DFT-r2SCAN predicts that WMoN [P2/m] (sheared by +3% between the [010] and [100] axes) has a calculated bandgap of 0.00 eV. B3LYP predicts that Ge$_{2}$HfN$_{4}$ [Cc] (+1% (100) biaxial strain) has a calculated bandgap of 3.04 eV. revTPSS gives Ag$_{3}$In$_{4}$ [I4/mmm] a calculated bandgap of 0.00 eV. RPBE predicts that KLaTi$_{2}$O$_{6}$ [Amm2] (-0.5% (001) biaxial strain) has a calculated bandgap of 2.36 eV. HSEsol gives bismuth orthoborate (BiBO$_{3}$) [Pnma] (under an applied pressure of 3 GPa) a calculated bandgap of 4.05 eV. DFT-PBE predicts that Ga$_{2}$AlP$_{3}$ [P3m1] has a calculated bandgap of 1.59 eV. PBE0@PBE predicts that AlBiO$_{4}$ [P3$_{2}$21] has a calculated bandgap of 3.55 eV. DFT-HSE06 gives Sc2Ge2Te5 [P-3m1] (+0.75% biaxial strain in the (0001) plane) a calculated bandgap of 1.05 eV.